{"formula": "ScNbP2Br2", "sg": "Pm", "case": "sheet, 1 layer", "xc": "HSE03", "remark": "doubtful", "ionization potential [eV]": 6.08}